Relaxed structures from a DFT study of interstitial H at the perfect basal screw dislocation in GaN (P63mc)

They can include metastable forms and reference structures, such as a clean host or a free molecule. Learned potentials proposed many of the starting structures, and made any amorphous part.

The defect in the perfect supercell (Ga288HN288), relaxed in r2SCAN:
577
Lattice="16.5425 -15.5511 0 16.5425 15.5511 0 0 0 12.7345" pbc="T T T"
N 20.222 -10.994 0
Ga 12.864 -10.363 -0.001
N 12.867 -8.412 0
N 18.381 -8.408 -0.001
N 23.892 -8.417 0
Ga 9.195 -7.781 -0.001
Ga 14.704 -7.771 0
Ga 20.219 -7.771 -0.001
N 9.194 -5.827 0
N 14.705 -5.82 0
N 20.219 -5.82 0
N 25.731 -5.827 0
Ga 7.359 -5.191 -0.001
Ga 12.867 -5.184 0
Ga 18.381 -5.182 0
Ga 23.893 -5.186 0
N 7.351 -3.237 0
N 12.866 -3.232 0
N 18.381 -3.23 0
N 23.896 -3.233 0
N 29.411 -3.238 -0.001
Ga 3.688 -2.595 0.001
Ga 9.192 -2.596 0
Ga 14.704 -2.593 0
Ga 20.219 -2.593 0
Ga 25.732 -2.596 0
N 3.671 -0.644 0
N 9.187 -0.644 0
N 14.704 -0.64 0
N 20.22 -0.64 0
N 25.736 -0.644 0
N 31.251 -0.644 0.004
Ga 7.352 -0.003 0
Ga 12.865 -0.005 0
Ga 18.381 -0.004 0
Ga 23.896 -0.006 0
N 7.349 1.949 0
N 12.865 1.949 0
N 23.899 1.947 0
N 18.381 1.951 0.001
Ga 9.189 2.587 0
Ga 14.703 2.585 0.001
Ga 20.22 2.585 -0.001
Ga 25.736 2.587 0
N 9.187 4.54 0
N 14.702 4.542 0.002
N 20.219 4.542 -0.001
N 25.737 4.54 0
Ga 7.351 5.182 -0.001
Ga 12.859 5.169 0
Ga 18.382 5.176 0.001
Ga 23.9 5.175 -0.001
N 12.857 7.123 -0.001
N 18.381 7.145 0.002
N 23.899 7.13 -0.001
Ga 9.187 7.77 -0.001
N 15.612 -13.559 1.592
Ga 17.462 -12.938 1.591
N 11.951 -11.008 1.592
N 17.462 -10.993 1.592
Ga 15.622 -10.358 1.592
Ga 21.141 -10.357 1.592
N 10.112 -8.418 1.592
N 15.624 -8.409 1.592
N 21.137 -8.408 1.592
Ga 11.949 -7.775 1.592
Ga 17.462 -7.77 1.592
Ga 22.976 -7.775 1.592
N 6.44 -5.831 1.592
N 11.949 -5.823 1.592
N 17.462 -5.819 1.592
N 22.976 -5.823 1.592
Ga 10.112 -5.187 1.592
Ga 15.624 -5.182 1.592
Ga 21.137 -5.183 1.592
Ga 26.646 -5.19 1.592
N 4.591 -3.242 1.592
N 10.108 -3.234 1.592
N 15.623 -3.23 1.592
N 21.138 -3.231 1.592
N 26.654 -3.236 1.592
Ga 6.438 -2.597 1.592
Ga 11.948 -2.595 1.592
Ga 17.462 -2.593 1.592
Ga 22.976 -2.595 1.592
Ga 28.488 -2.597 1.592
N 6.427 -0.644 1.592
N 11.946 -0.642 1.592
N 17.462 -0.639 1.592
N 22.978 -0.642 1.592
N 28.493 -0.644 1.592
N 0.919 -0.382 1.591
Ga 4.596 0.005 1.592
Ga 10.108 -0.005 1.592
Ga 15.623 -0.004 1.592
Ga 21.139 -0.004 1.592
Ga 26.651 -0.004 1.592
Ga 32.1 0.064 1.592
N 10.106 1.947 1.592
N 26.656 1.948 1.592
N 4.591 1.955 1.591
N 15.624 1.951 1.592
N 21.14 1.951 1.592
Ga 6.434 2.592 1.592
Ga 11.944 2.583 1.592
Ga 17.462 2.586 1.592
Ga 22.98 2.583 1.592
Ga 28.491 2.591 1.592
N 6.432 4.543 1.592
N 11.942 4.536 1.592
N 17.461 4.545 1.592
N 22.982 4.536 1.592
Ga 10.105 5.177 1.592
Ga 15.623 5.177 1.592
Ga 21.145 5.166 1.592
Ga 26.654 5.18 1.592
N 10.105 7.131 1.592
N 15.624 7.145 1.592
N 21.148 7.119 1.592
Ga 11.941 7.765 1.592
Ga 17.462 7.77 1.592
Ga 22.986 7.765 1.592
N 11.945 9.721 1.592
N 17.461 9.797 1.592
Ga 15.531 10.27 1.592
Ga 21.151 10.353 1.592
Ga 17.462 12.248 1.592
N 15.582 12.258 1.592
H 17.461 14.16 1.586
N 18.386 -13.559 3.194
Ga 14.697 -12.938 3.192
N 14.704 -10.994 3.187
N 20.222 -10.994 3.184
Ga 12.864 -10.363 3.184
Ga 18.382 -10.357 3.185
N 12.867 -8.412 3.184
N 18.381 -8.408 3.184
N 23.892 -8.417 3.184
Ga 9.195 -7.781 3.184
Ga 14.704 -7.772 3.184
Ga 20.219 -7.771 3.184
N 9.194 -5.827 3.184
N 14.705 -5.82 3.184
N 20.219 -5.82 3.184
N 25.731 -5.827 3.184
Ga 7.359 -5.191 3.185
Ga 12.867 -5.184 3.184
Ga 18.381 -5.182 3.184
Ga 23.893 -5.186 3.184
N 7.351 -3.237 3.183
N 12.866 -3.232 3.183
N 18.381 -3.23 3.183
N 23.896 -3.233 3.183
N 29.411 -3.238 3.184
Ga 3.688 -2.596 3.182
Ga 9.192 -2.596 3.184
Ga 14.704 -2.593 3.184
Ga 20.219 -2.593 3.183
Ga 25.732 -2.596 3.184
N 3.67 -0.644 3.184
N 9.187 -0.644 3.183
N 14.704 -0.64 3.183
N 20.22 -0.64 3.183
N 25.736 -0.644 3.184
N 31.251 -0.644 3.18
Ga 7.352 -0.003 3.183
Ga 12.865 -0.005 3.184
Ga 18.381 -0.004 3.183
Ga 23.896 -0.006 3.184
Ga 29.401 -0.001 3.187
Ga 1.871 0.064 3.24
N 7.349 1.949 3.183
N 12.865 1.949 3.184
N 23.899 1.947 3.184
N 18.381 1.951 3.183
N 29.411 1.95 3.184
Ga 3.687 2.612 3.186
Ga 9.189 2.587 3.184
Ga 14.703 2.585 3.183
Ga 20.22 2.585 3.184
Ga 25.736 2.587 3.184
N 9.187 4.54 3.184
N 14.702 4.542 3.182
N 20.219 4.542 3.185
N 25.737 4.54 3.184
Ga 7.351 5.182 3.184
Ga 12.859 5.169 3.184
Ga 18.382 5.176 3.183
Ga 23.9 5.175 3.184
N 12.857 7.123 3.184
N 18.381 7.145 3.182
N 23.899 7.13 3.185
Ga 14.691 7.742 3.197
Ga 20.239 7.742 3.186
Ga 9.187 7.77 3.184
N 14.683 9.697 3.207
N 20.25 9.697 3.189
Ga 12.846 10.359 3.191
N 18.402 12.257 3.22
Ga 14.7 12.955 3.193
Ga 18.427 10.269 3.261
N 15.626 -13.596 4.773
Ga 17.458 -12.938 4.785
N 11.95 -11.009 4.776
N 17.46 -10.993 4.778
Ga 15.622 -10.356 4.779
Ga 21.139 -10.362 4.778
N 10.112 -8.418 4.776
N 15.624 -8.408 4.776
N 21.137 -8.412 4.776
Ga 11.949 -7.776 4.776
Ga 17.462 -7.771 4.776
Ga 22.975 -7.776 4.776
N 6.442 -5.831 4.778
N 11.949 -5.824 4.776
N 17.462 -5.819 4.776
N 22.975 -5.824 4.776
Ga 10.113 -5.188 4.776
Ga 15.624 -5.183 4.776
Ga 21.137 -5.184 4.776
Ga 26.644 -5.189 4.778
N 4.595 -3.238 4.774
N 10.108 -3.235 4.775
N 15.623 -3.23 4.775
N 21.139 -3.231 4.775
N 26.652 -3.236 4.775
Ga 6.438 -2.597 4.776
Ga 11.947 -2.595 4.775
Ga 17.462 -2.593 4.775
Ga 22.976 -2.595 4.776
Ga 28.487 -2.597 4.778
N 0.922 -0.644 4.771
N 6.433 -0.645 4.775
N 11.945 -0.642 4.775
N 17.462 -0.64 4.775
N 22.978 -0.642 4.776
N 28.492 -0.645 4.777
Ga 4.602 -0.001 4.78
Ga 10.108 -0.005 4.775
Ga 15.623 -0.004 4.775
Ga 21.139 -0.005 4.775
Ga 26.651 -0.004 4.776
Ga 32.166 0.005 4.776
N 10.106 1.948 4.775
N 21.14 1.949 4.775
N 26.654 1.948 4.776
N 4.594 1.951 4.774
N 15.623 1.951 4.775
Ga 6.434 2.59 4.776
Ga 11.945 2.584 4.776
Ga 17.462 2.585 4.775
Ga 22.98 2.584 4.776
Ga 28.49 2.59 4.777
N 6.431 4.542 4.776
N 11.943 4.537 4.777
N 17.463 4.542 4.774
N 22.981 4.537 4.776
Ga 10.105 5.177 4.776
Ga 15.62 5.165 4.779
Ga 21.143 5.169 4.779
Ga 26.654 5.18 4.776
N 10.104 7.13 4.776
N 15.619 7.119 4.782
N 21.145 7.122 4.781
Ga 17.455 7.741 4.791
Ga 11.94 7.765 4.778
Ga 22.984 7.765 4.778
N 11.94 9.72 4.78
N 17.451 9.696 4.802
Ga 15.617 10.353 4.784
Ga 21.156 10.358 4.786
N 15.626 12.309 4.772
Ga 17.455 12.955 4.783
N 18.379 -13.6 6.367
Ga 14.704 -12.958 6.369
N 14.706 -11.007 6.368
N 20.218 -11.007 6.367
Ga 12.867 -10.368 6.368
Ga 18.382 -10.36 6.37
N 12.868 -8.416 6.367
N 18.381 -8.41 6.368
N 23.892 -8.418 6.367
Ga 9.195 -7.781 6.368
Ga 14.705 -7.772 6.368
Ga 20.219 -7.773 6.368
N 9.195 -5.828 6.368
N 14.705 -5.821 6.368
N 20.219 -5.821 6.367
N 25.729 -5.828 6.369
Ga 7.36 -5.19 6.37
Ga 12.868 -5.185 6.367
Ga 18.381 -5.182 6.367
Ga 23.892 -5.187 6.368
N 7.352 -3.237 6.367
N 12.866 -3.232 6.367
N 18.381 -3.23 6.367
N 23.896 -3.234 6.367
N 29.411 -3.238 6.367
Ga 3.678 -2.597 6.368
Ga 9.192 -2.596 6.367
Ga 14.704 -2.594 6.367
Ga 20.219 -2.594 6.367
Ga 25.732 -2.596 6.368
N 3.675 -0.644 6.366
N 9.189 -0.644 6.367
N 14.704 -0.641 6.367
N 20.22 -0.641 6.367
N 25.735 -0.644 6.368
N 31.251 -0.645 6.364
Ga 1.839 -0.001 6.374
Ga 7.354 -0.004 6.368
Ga 12.865 -0.006 6.367
Ga 18.381 -0.005 6.367
Ga 23.896 -0.005 6.368
Ga 29.409 -0.003 6.368
N 7.35 1.948 6.367
N 12.864 1.947 6.367
N 18.381 1.949 6.367
N 23.898 1.947 6.367
N 29.412 1.949 6.367
Ga 3.676 2.593 6.367
Ga 9.189 2.587 6.367
Ga 14.702 2.582 6.368
Ga 20.221 2.581 6.368
Ga 25.735 2.587 6.368
N 9.187 4.539 6.368
N 14.701 4.535 6.369
N 20.222 4.535 6.369
N 25.737 4.539 6.367
Ga 7.351 5.181 6.368
Ga 12.863 5.174 6.368
Ga 18.384 5.167 6.37
Ga 23.899 5.176 6.368
N 12.863 7.129 6.368
N 18.386 7.121 6.372
N 23.9 7.13 6.368
Ga 9.186 7.77 6.368
Ga 14.698 7.763 6.372
Ga 20.223 7.763 6.369
N 14.701 9.719 6.37
N 20.22 9.72 6.367
Ga 12.861 10.359 6.369
Ga 18.384 10.357 6.381
N 18.38 12.312 6.366
Ga 14.702 12.954 6.37
N 15.624 -13.601 7.959
Ga 17.461 -12.957 7.959
N 11.95 -11.01 7.959
N 17.462 -11.006 7.959
Ga 15.624 -10.365 7.959
Ga 21.137 -10.367 7.959
N 10.113 -8.419 7.959
N 15.624 -8.413 7.959
N 21.136 -8.415 7.959
Ga 11.95 -7.778 7.959
Ga 17.461 -7.771 7.959
Ga 22.974 -7.778 7.959
N 6.436 -5.83 7.959
N 11.95 -5.825 7.959
N 17.462 -5.82 7.959
N 22.974 -5.825 7.959
Ga 10.114 -5.188 7.959
Ga 15.624 -5.182 7.959
Ga 21.137 -5.184 7.959
Ga 26.648 -5.189 7.959
N 4.594 -3.238 7.959
N 10.109 -3.235 7.959
N 15.623 -3.23 7.959
N 21.138 -3.231 7.959
N 26.653 -3.236 7.959
Ga 6.435 -2.597 7.959
Ga 11.948 -2.595 7.959
Ga 17.462 -2.593 7.959
Ga 22.976 -2.596 7.959
Ga 28.489 -2.597 7.959
N 0.918 -0.645 7.959
N 6.431 -0.644 7.959
N 11.946 -0.643 7.959
N 17.462 -0.641 7.959
N 22.978 -0.643 7.959
N 28.494 -0.644 7.959
Ga 4.597 -0.002 7.959
Ga 10.109 -0.005 7.959
Ga 15.623 -0.006 7.959
Ga 21.139 -0.006 7.959
Ga 26.653 -0.005 7.959
Ga 32.165 -0.001 7.959
N 4.593 1.95 7.959
N 10.107 1.948 7.959
N 15.623 1.946 7.959
N 21.141 1.947 7.959
N 26.655 1.948 7.959
Ga 6.432 2.589 7.959
Ga 11.945 2.585 7.959
Ga 17.461 2.581 7.959
Ga 22.979 2.585 7.959
Ga 28.491 2.589 7.959
N 6.431 4.541 7.959
N 11.944 4.538 7.959
N 17.46 4.535 7.959
N 22.98 4.538 7.959
Ga 10.106 5.177 7.959
Ga 15.622 5.171 7.959
Ga 21.142 5.173 7.959
Ga 26.655 5.179 7.959
N 10.106 7.131 7.959
N 15.623 7.127 7.959
N 21.142 7.129 7.959
Ga 11.942 7.767 7.959
Ga 17.461 7.76 7.959
Ga 22.981 7.767 7.959
N 11.944 9.721 7.959
N 17.459 9.717 7.959
Ga 15.62 10.358 7.959
Ga 21.144 10.359 7.959
N 15.624 12.312 7.959
Ga 17.46 12.954 7.959
Ga 14.704 -12.958 9.549
Ga 18.382 -10.36 9.548
N 18.381 -8.41 9.55
Ga 14.705 -7.772 9.55
Ga 20.219 -7.773 9.55
N 25.73 -5.828 9.55
Ga 7.36 -5.19 9.548
Ga 3.678 -2.597 9.55
Ga 1.839 0 9.544
Ga 7.354 -0.004 9.55
Ga 14.702 2.582 9.55
Ga 20.221 2.582 9.55
N 14.701 4.535 9.549
N 20.222 4.535 9.549
Ga 18.384 5.167 9.548
N 18.386 7.121 9.546
N 23.9 7.13 9.549
Ga 14.698 7.763 9.546
Ga 20.223 7.763 9.549
N 14.701 9.719 9.549
Ga 12.861 10.359 9.549
Ga 18.384 10.358 9.537
Ga 14.702 12.954 9.548
N 18.379 -13.6 9.551
N 14.706 -11.007 9.55
N 20.218 -11.007 9.551
Ga 12.867 -10.368 9.55
N 12.868 -8.416 9.551
N 23.892 -8.418 9.55
Ga 9.195 -7.781 9.55
N 9.195 -5.828 9.55
N 14.705 -5.821 9.55
N 20.219 -5.821 9.551
Ga 12.868 -5.185 9.551
Ga 18.381 -5.182 9.551
Ga 23.892 -5.187 9.55
N 7.352 -3.237 9.55
N 12.866 -3.232 9.551
N 18.381 -3.23 9.551
N 23.896 -3.234 9.551
N 29.41 -3.238 9.551
Ga 9.192 -2.596 9.55
Ga 14.704 -2.594 9.551
Ga 20.219 -2.594 9.551
Ga 25.732 -2.596 9.55
N 3.675 -0.644 9.551
N 9.189 -0.644 9.551
N 14.704 -0.641 9.552
N 20.22 -0.641 9.551
N 25.735 -0.644 9.55
N 31.251 -0.644 9.554
Ga 12.865 -0.006 9.551
Ga 18.381 -0.005 9.551
Ga 23.896 -0.005 9.55
Ga 29.41 -0.003 9.55
N 7.35 1.948 9.55
N 12.864 1.947 9.55
N 18.382 1.949 9.551
N 23.898 1.947 9.55
N 29.412 1.949 9.551
Ga 3.676 2.593 9.55
Ga 9.189 2.587 9.55
Ga 25.735 2.587 9.55
N 9.187 4.539 9.55
N 25.737 4.539 9.551
Ga 7.351 5.181 9.55
Ga 12.863 5.174 9.55
Ga 23.899 5.176 9.55
N 12.863 7.129 9.55
Ga 9.186 7.77 9.55
N 20.22 9.72 9.551
N 18.38 12.313 9.552
N 15.626 -13.596 11.144
Ga 17.458 -12.938 11.132
N 11.95 -11.009 11.142
N 17.46 -10.993 11.139
Ga 15.622 -10.356 11.139
Ga 21.139 -10.362 11.14
N 10.112 -8.418 11.142
N 15.624 -8.408 11.142
N 21.137 -8.412 11.141
Ga 11.949 -7.776 11.142
Ga 17.462 -7.771 11.142
Ga 22.975 -7.776 11.142
N 6.442 -5.831 11.14
N 11.949 -5.824 11.142
N 17.462 -5.82 11.143
N 22.975 -5.824 11.143
Ga 10.113 -5.188 11.142
Ga 15.624 -5.183 11.143
Ga 21.137 -5.184 11.142
Ga 26.644 -5.189 11.14
N 4.595 -3.238 11.144
N 10.108 -3.235 11.143
N 15.623 -3.23 11.143
N 21.139 -3.231 11.143
N 26.652 -3.236 11.142
Ga 6.438 -2.597 11.141
Ga 11.947 -2.595 11.143
Ga 17.462 -2.593 11.143
Ga 22.976 -2.595 11.142
Ga 28.487 -2.597 11.14
N 0.922 -0.644 11.147
N 6.433 -0.645 11.143
N 11.945 -0.642 11.143
N 17.462 -0.64 11.143
N 22.978 -0.642 11.143
N 28.492 -0.645 11.141
Ga 4.603 -0.001 11.137
Ga 10.108 -0.005 11.143
Ga 15.623 -0.004 11.143
Ga 21.139 -0.005 11.143
Ga 26.651 -0.004 11.142
Ga 32.166 0.005 11.142
N 10.106 1.948 11.143
N 21.14 1.949 11.143
N 26.654 1.948 11.142
N 4.594 1.951 11.143
N 15.623 1.951 11.143
Ga 6.434 2.591 11.141
Ga 11.945 2.584 11.142
Ga 17.462 2.585 11.143
Ga 22.98 2.584 11.142
Ga 28.49 2.59 11.141
N 6.432 4.542 11.142
N 11.943 4.537 11.141
N 17.463 4.542 11.144
N 22.981 4.537 11.142
Ga 10.105 5.177 11.142
Ga 15.62 5.165 11.139
Ga 21.143 5.169 11.139
Ga 26.654 5.18 11.142
N 10.104 7.13 11.142
N 15.619 7.119 11.136
N 21.145 7.123 11.137
Ga 17.455 7.742 11.127
Ga 11.94 7.765 11.14
Ga 22.984 7.765 11.14
N 11.94 9.72 11.138
N 17.451 9.697 11.117
Ga 15.617 10.353 11.134
Ga 21.156 10.358 11.132
N 15.626 12.309 11.146
Ga 17.455 12.955 11.135
N 18.387 -13.559 12.723
Ga 14.697 -12.938 12.726
N 14.704 -10.994 12.731
Ga 18.382 -10.358 12.733
Ga 29.401 -0.001 12.731
Ga 1.871 0.064 12.677
N 29.411 1.95 12.733
Ga 3.687 2.613 12.732
Ga 14.691 7.743 12.721
Ga 20.239 7.742 12.732
N 14.683 9.697 12.712
N 20.25 9.697 12.729
Ga 18.427 10.27 12.657
Ga 12.846 10.359 12.727
N 18.402 12.258 12.698
Ga 14.7 12.955 12.725
